Computed values

With DFT-PBEsol, we obtain for MgSc₅Mn₃Ni₃ (space group Imm2) a density of states within about 0.4 eV of the Fermi level of 1.257 states/eV per atom, a spin polarisation near the Fermi level of -51.38 % and a largest spin moment on one atom of 2.976 μB.